| Formula | Space group | Case | Method | Ionization energy [eV] |
|---|---|---|---|---|
| orthorhombic Pb3SSe2 | Immm, no. 71 | (001) surface plane, 12.8 Å film | DFT-LDA | 4.94 |
| wurtzite boron phosphide | - | (11-20) surface plane, 6.3 Å film | PBE+D3(BJ) | 5.63 |